Computed values

A Ga atom (with a share of the trapped electrons; neighbours O at 1.87, 1.94, 1.95 and 2.03 Å; nearest metal Ga at 2.47 Å; 4.9 Å from the defect) at interstitial H (charge -1; as a hydroxyl; nearest metals Ga at 2.3 Å, Zn at 2.4 Å, Ga at 2.6 Å, Ga at 3.1 Å and Zn at 3.2 Å) in amorphous Ga-Zn oxide (Ga:Zn = 5:1) was studied in HSE06 ΔSCF on r2SCAN geometries (remark: not checked against measurements; a learned potential made the glass; metals trap two of the electrons; without the cell's charged background, about 0.2 eV higher per unit of positive charge), where its core-level Ga 2p binding-energy shift (relative to its element's mean in the defect-free film) equals -1.02 eV.